Calculated properties

Q: What does r2SCAN+rVV10 give for KAgBi2Te4 in R-3m?
A: The density is 6.84 g cm⁻³, the decomposition energy ΔE_d (compound minus competing phases) is 16 meV per atom and the cohesive energy is 2.85 eV/atom.

Q: What does PBE give for Sc5Pd4Si6 in Immm?
A: The density is 5.40 g cm⁻³, the decomposition energy ΔE_d (compound minus competing phases) is -53 meV per atom, the cohesive energy is 5.15 eV/atom and the density of states at the Fermi level is 0.32 per eV per atom.

Task: estimate the r2SCAN result for Co5Pt in P4/mmm.
Answer: density 11.57 g cm⁻³, decomposition energy ΔE_d (compound minus competing phases) 53 meV per atom, cohesive energy 4.91 eV/atom and density of states at the Fermi level 0.79 per eV per atom

Q: What does PBE give for Pt2TaAl in P63/mmc?
A: The density is 15.04 g cm⁻³, the decomposition energy ΔE_d (compound minus competing phases) is 71 meV per atom, the cohesive energy is 6.43 eV/atom and the density of states at the Fermi level is 0.61 per eV per atom.

Q: What does r2SCAN give for MnCo4Ni in P-6?
A: The density is 8.71 g cm⁻³, the decomposition energy ΔE_d (compound minus competing phases) is 164 meV per atom, the cohesive energy is 4.40 eV/atom and the density of states at the Fermi level is 1.21 per eV per atom.

Q: What does r2SCAN give for NaLuW in I-4m2?
A: The density is 6.78 g cm⁻³, the decomposition energy ΔE_d (compound minus competing phases) is 67 meV per atom and the cohesive energy is 6.33 eV/atom.

Task: estimate the r2SCAN result for La6NiAl2 in Immm (non-spin-polarized).
Answer: density 5.71 g cm⁻³, cohesive energy 4.17 eV/atom and density of states at the Fermi level 0.953 per eV per atom

Q: What does r2SCAN+U give for NeCoF3 in I4/mcm?
A: The density is 3.99 g cm⁻³ and the decomposition energy ΔE_d (compound minus competing phases) is 34 meV per atom.

Q: What does r2SCAN+U give for Li2FeO3 in P3_1?
A: The density is 3.90 g cm⁻³ and the decomposition energy ΔE_d (compound minus competing phases) is 17 meV per atom.

Task: estimate the r2SCAN result for KFe(CO3)2 in Pa-3.
Answer: density 3.26 g cm⁻³, decomposition energy ΔE_d (compound minus competing phases) 64 meV per atom and cohesive energy 5.38 eV/atom

Task: estimate the r2SCAN+U+rVV10 result for CoMoI6 in P1.
Answer: density 5.56 g cm⁻³, decomposition energy ΔE_d (compound minus competing phases) 65 meV per atom and density of states at the Fermi level 0.73 per eV per atom

Q: What does r2SCAN give for TlBa2CuO5 in P4/mmm?
A: The density is 7.49 g cm⁻³, the decomposition energy ΔE_d (compound minus competing phases) is 67 meV per atom, the cohesive energy is 4.40 eV/atom and the density of states at the Fermi level is 0.38 per eV per atom.

Q: What does PBE give for Cr2AsO6 in P4_2/mnm?
A: The density is 5.24 g cm⁻³, the decomposition energy ΔE_d (compound minus competing phases) is 20 meV per atom, the cohesive energy is 4.96 eV/atom and the density of states at the Fermi level is 0.18 per eV per atom.

Task: estimate the r2SCAN+rVV10 result for tetragonal chalcocite (dicopper sulfide).
Answer: density 6.14 g cm⁻³, decomposition energy ΔE_d (compound minus competing phases) 26 meV per atom and cohesive energy 3.98 eV/atom
Experimentally, Cu2S (P43212) has a density of 5.93 g/cm³ (tetragonal, quenched high-pressure form, specific gravity). Experimentally, Cu2S (phase not stated) has a cohesive energy of 3.55 eV per atom (heats of formation).

Task: estimate the r2SCAN+U result for Li2Fe3RuO8 in P6_3mc.
Answer: density 4.76 g cm⁻³ and decomposition energy ΔE_d (compound minus competing phases) 25 meV per atom

Task: estimate the r2SCAN result for YCr2Si2C in P4/mmm.
Answer: density 5.20 g cm⁻³, cohesive energy 5.13 eV/atom and density of states at the Fermi level 0.43 per eV per atom